Ga$_{2}$BP$_{3}$ (P3m1) / PET-OMat-S (machine-learned potential) / atomic volume: 17.7 A^3/atom
Y$_{6}$Rh$_{5}$Cu (Cmmm), (010) surface, 7.2 Å thick film / hybrid DFT (HSE06) / E$_{vac}$ − E$_{F}$: 3.50 eV
CaMnF$_{6}$ (P312), neutral point defect Ar$_\text{i}$, supercell size: 24 atoms / PBE0-1/3 / calculated widest band gap in the vicinity of the Fermi level: 7.009 eV / calculated E$_{LUMO}$ − E$_{HOMO}$: 7.009 eV / total magnetic moment per cell: 9 μB / highest spin magnetic moment among all atomic sites: 2.690 μB
Ti$_{2}$Ir$_{2}$Co$_{2}$GaAl (P$\bar{4}$m2), point defect Nb$_\text{Ti}$ (site 1 of 2), site fraction 1/8 / DFT (r2SCAN) / substitution energy: 0.99 eV
W$_{3}$Ni$_{2}$N (P4$_{1}$32), neutral point defect V$_\text{Ni}$, supercell size: 24 atoms / DFT (r2SCAN) (remark: doubtful: the result may have an error that comes from the set-up or the analysis) / average outward breathing displacement of the defect's nearest neighbours: -0.005 Å
W$_{2}$Mo$_{9}$ (C2/m) / EAM (force field) / shear modulus (VRH average): 129.0 GPa / E$_{VRH}$: 335.9 GPa / Poisson's ratio from the Hill-averaged bulk and shear moduli: 0.302 / longitudinal sound velocity v$_{l}$ (polycrystalline): 6.202 km s⁻¹ / aggregate shear-wave velocity V$_{S}$: 3.303 km s⁻¹ / θ$_{D}$ from elastic constants: 438.6 K
Ba2LaTaO6 (R-3), Nb substituting for Ta, 14.3% Nb / MN12-SX / calculated widest band gap in the vicinity of the Fermi level: 5.221 eV / calculated E$_{LUMO}$ − E$_{HOMO}$: 5.221 eV
Ti2InN (P63/mmc), (10-10) surface, 5.3 Å film / hybrid DFT (HSE06) / E$_{vac}$ − E$_{F}$: 4.03 eV
SrZn2Al5 (Immm), (010) surface, 14.6 Å film / vdW-DF (remark: doubtful: it includes the strain energy of another functional's geometry) / surface energy σ: 0.83 J m⁻²
HfZrSn2Se8 (P-1) / vdW-DF-C09 / atomic volume: 25.4 A^3/atom
Zr3Fe2Cu (P4/mmm) / EAM (force field) / bulk modulus B: 132 GPa
ZnV2O4 (I41/amd), Na substituting for V, 1 in 8 / DFT (r2SCAN) (remark: not the ground state) / DOS within ~0.4 eV of E$_{F}$: 0.337 states/eV per atom / spin polarization around the Fermi energy: 99.96 % / total magnetic moment per cell: 12 μB / highest spin magnetic moment among all atomic sites: 1.558 μB